First-principles data

HSEsol gives iodine incorporated on the tellurium sublattice (I_Te) (site 3 of 3) in SiTe (P-3m1, #164) (1 in 24) a DOS near EF (about ±0.4 eV) of 0.133 states/eV per atom.

r²SCAN predicts that a neutral vacant cobalt site (Vac_Co) in TiCoAl (I4mm, #107) (27-atom cell) has a DOS near EF (about ±0.4 eV) of 0.884 states/eV per atom.

optB88-vdW gives Pd7PtGe4Si4 (Cm, #8) (far pair) a DOS near EF (about ±0.4 eV) of 0.263 states/eV per atom.

GAM predicts that Nb3Mo3Pt2 (R32) (remark: doubtful) has a DOS near EF (about ±0.4 eV) of 1.145 states/eV per atom.

LDA gives Ca2Mg3Zn (R-3m, #166) a DOS near EF (about ±0.4 eV) of 0.658 states/eV per atom.

PBEsol predicts that cadmium incorporated on the zirconium sublattice (Cd_Zr) in rock-salt ZrC (Fm-3m, #225) (6.25% Cd) has a DOS near EF (about ±0.4 eV) of 0.248 states/eV per atom.

r²SCAN gives N substituting for C in LaRu2Zn2C (P4/mmm) (1 in 4) a DOS near EF (about ±0.4 eV) of 0.433 states/eV per atom.

PBEsol gives gold incorporated on the palladium sublattice (Au_Pd) in Zr3PtPd2Al3 (P31m, #157) (1 in 6) a DOS near EF (about ±0.4 eV) of 0.653 states/eV per atom.

rev-vdW-DF2 gives HfTaPtS6 (Cm, #8) (remark: doubtful: it relaxed to a cell whose proportions differ from the given one's by over 8%) a DOS near EF (about ±0.4 eV) of 0.416 states/eV per atom.

r2SCAN+SOC predicts that a neutral gold antisite on the indium site (Au_In) (site 1 of 2) in Au15AgIn4 (P4/mmm, #123) (40-atom cell) has a DOS near EF (about ±0.4 eV) of 0.310 states/eV per atom.

HISS gives Ag2AlTeSe4 (P1, #1) a DOS near EF (about ±0.4 eV) of 0.297 states/eV per atom.

LDA predicts that chromium incorporated on the cobalt sublattice (Cr_Co) in C15 TiCo2 (6.25% Cr) has a DOS near EF (about ±0.4 eV) of 1.381 states/eV per atom.

PBEsol gives MgY2Ni (P4/mmm, #123) a DOS near EF (about ±0.4 eV) of 0.787 states/eV per atom, a Hill shear modulus of 26.84 GPa, an E_Hill of 69.50 GPa, an elastic modulus C11 of 110.1 GPa, an elastic modulus C12 of 37.29 GPa and an elastic modulus C13 of 44.31 GPa.

r2SCAN+D3(BJ) gives phosphorus incorporated on the sulfur sublattice (P_S) (site 4 of 5) in ZrMo3S5Te3 (P3m1, #156) (1 in 20) (remark: doubtful) a DOS near EF (about ±0.4 eV) of 0.266 states/eV per atom, a total magnetization of the cell of 0.000 μB, a highest spin magnetic moment among all atomic sites of 0.000 μB and a spin polarization P close to the Fermi level of 18.84 %.

r²SCAN predicts that Ba3Ag3AuIn2 (Cm, #8) has a DOS near EF (about ±0.4 eV) of 0.636 states/eV per atom and a ΔH_mix relative to Ba3Au4In2 (C2/m) and Ba3Ag4In2 (C2/m) of -6.238 meV atom⁻¹.

r2SCAN+SOC gives aluminum incorporated on the zinc sublattice (Al_Zn) in ScHfRhZn (P4mm, #99) (1 in 8) a DOS near EF (about ±0.4 eV) of 0.592 states/eV per atom.